{"compound": "pyrite-type rhodium disulfide", "method": "PBEsol", "formation energy [eV/atom]": -0.51}
{"compound": "Li3WO3N", "space_group": "P63mc", "system": "temperature: 300", "method": "Boltzmann equation in r2SCAN", "mean lattice thermal conductivity in r2SCAN at 300 K [W/(m K)]": 12.5, "lattice thermal conductivity in its worst direction at 300 K by the Boltzmann equation in r2SCAN [W/(m K)]": 10.10, "ratio of the best direction's lattice thermal conductivity to the worst's at 300 K by the Boltzmann equation in r2SCAN": 1.73, "mean width of the phonons, as a share of their frequency, at 300 K by the Boltzmann equation in r2SCAN [%]": 1.5, "share of the lattice thermal conductivity that is tunnelling between modes at 300 K by the Boltzmann equation in r2SCAN [%]": 3}
{"compound": "wurtz-stannite AgCd2GaSe4", "method": "HSE06+D3", "volume [Å³/atom]": 25.9}
{"compound": "ScRuAs", "space_group": "Pnma", "method": "PBE", "density [g/cm³]": 7.39, "energy above competing phases [meV/atom]": 53, "cohesive energy [eV/atom]": 5.52, "states at Fermi level [per eV per atom]": 0.38}
{"compound": "PbBi12O20 sillenite", "method": "r2SCAN", "electron effective mass [m_e]": 5.53}
{"compound": "Be2P2Se6", "space_group": "R-3", "method": "r2SCAN+rVV10", "magnetic moment [μB/atom]": 0.00}
{"compound": "Li3Zn4TaSe8", "space_group": "P-4", "method": "r2SCAN", "volume [Å³/atom]": 23.8}
{"compound": "Pb2Al2Te5", "space_group": "P-3m1", "system": "element: Te", "method": "r2SCAN", "mean screening shift of Te 3d5/2 [eV]": 0.79}